Simulation summary

DFT (PBEsol) run on PtCd2Zn (P4/mmm), under uniaxial strain of +2% in the [001] direction finished: density of states within about 0.2 eV of the Fermi energy = 0.345 states/eV per atom, mean magnitude of the group velocity on the Fermi surface = 9.662 10⁵ m/s